{"formula": "α-alumina", "sg": "R-3c", "case": "pair made of a substitutional C impurity at the Al site and a substitutional Zn impurity at the Al site, charge -1, spin 1/2, about C1 symmetry, nucleus: Al with 6 O at 1.76 to 2.22 Å, 3.21 Å from the atom with the most spin", "xc": "DFT-HSE06", "remark": "the isotropic part lacks core polarization", "²⁷Al Fermi contact coupling A_iso [MHz]": 12.5, "²⁷Al dipolar hyperfine coupling b (A_∥ = a_iso + 2b) [MHz]": 1.30}